Computed values

Formula  Symmetry  Case  Functional  Remark  Result
oxygen–bismuth neutral-atom pair in isolation  -  b = 0 trajectory on the lowest electronic state found, as a function of relative translational energy  scalar-relativistic ωB97M-V  not checked against measurements; lacks spin-orbit coupling, which matters here  internuclear separation at closest approach for E = 1 eV 1.531 angstrom; internuclear separation at closest approach for E = 3 eV 1.480 angstrom; internuclear separation at closest approach for E = 10 eV 1.365 angstrom; internuclear separation at closest approach for E = 30 eV 1.199 angstrom; internuclear separation at closest approach for E = 100 eV 0.963 angstrom
N2H4 on W(110) precovered with 0.5 ML O in threefold hollow sites, (2×1) cell  -  adsorbed without dissociation, 0.88/nm²  r²SCAN+rVV10  not checked against measurements  binding energy to the surface (negative if bound) -1.68 eV
MoSi2  I4/mmm  interstitial boron  RPBE + defect scattering theory  not checked against measurements; only the initial slope, as a whole at.% may add far less; may not be converged with the cell's size  direction-averaged residual resistivity per atomic percent in the dilute limit 102 μΩ cm per at.%
amorphous InGaZnO4 with a low mass density of 4.75 g cm⁻³  -  O atom (neighbours Ga at 1.80 Å (which has 4 O), Zn at 1.90 Å (4 O), Zn at 2.01 Å (4 O); 1.72 Å from the defect) at an O vacancy (charge +2; the missing O was bonded to 1 In, 1 Ga and 1 Zn; nearest metals Zn at 1.7 Å, In at 2.3 Å, Ga at 2.3 Å, Ga at 3.3 Å and Zn at 3.5 Å)  r²SCAN with a full core hole  such values missed their lab check; a learned potential made the glass  oxygen K-edge absorption threshold shift ΔE relative to the same atom in the absence of the defect -0.22 eV; shift of the intensity-weighted mean energy of the O K-edge absorption vs. the same atom with the defect absent -0.27 eV